We ran SevenNet-l3i5 (machine-learned potential) on ordered In0.4Ga0.6Sb [C2] (remark: without LO-TO splitting) and found that its maximum zone-center phonon frequency (no LO-TO splitting) is 181 cm-1.
When TaBiCs4Cl12 [R-3m] ((0001) in-plane biaxial strain of +0.5%) is calculated with GGA-PBE, the hole effective mass mh* harmonically averaged over directions is 3.446 m0, the total energy per atom referenced to zero strain is 0.064 meV per atom and the average in-plane stress (tensile positive) is 0.053 GPa.
When SnGe2SiO8 [Imm2] is calculated with GGA-PBEsol, the formation energy from the elements is -1.9 eV per atom.
We ran GW (G0W0 from PBE) on perovskite CdCsF3 and found that its calculated lowest direct band-gap energy E_dir is 7.477 eV.
We ran PBEsol+U on CrIn6O12 [R-3] and found that its volume is 12 Å3/atom.
When AlTi [Pmmm] (Pmmm ordered phase) is calculated with GGA-PBE, the volume is 17 Å3/atom.
We ran GGA-PBEsol on ordered AuIn0.5Ga0.5O2 [C2/m] and found that its N(E) within ~0.2 eV of EF is 0.144 states/eV per atom.
When CdMgPI [P3m1] ((0001) in-plane biaxial strain of -1%) is calculated with DFT-LDA, the volume is 29 Å3/atom.
When Rb3NaMg4F12 [Im-3m] (+1.5% biaxial strain in the (111) plane) is calculated with PET-OMat-S (machine-learned potential), the volume is 14 Å3/atom.
We ran r²SCAN on SnGe3 [P63mc] (+1.5% uniaxial strain along [0001]) and found that its unit-cell edge length a is 4.162 Å, its c is 13.90 Å, its mass density is 5.359 g/cm³, its average distance from each atom to its closest neighbor is 2.518 Å, its shortest Ge–X distance (X in the first shell) is 2.470 Å and its longest Ge–neighbour distance in the first coordination sphere is 2.694 Å.
We ran GW (G0W0 from PBE) on tetragonal perovskite TiPbO3 (under 8 GPa) and found that its calculated lowest direct band-gap energy E_dir is 3.353 eV.
We ran RPBE on Li2ClBr [P3m1] and found that its calculated band gap Eg is 5.5 eV.